Calculated properties

Cs₂SiH₆ (Fm3̄m), -1% uniaxial strain along [001] / HSE (remark: doubtful: two programs disagree under PBEsol) / hole effective mass (harmonic mean over directions) 1.937 m_e
Cu₂CdSiTe₄ (C2) / B3PW91 / median energy of optical transitions 4.916 eV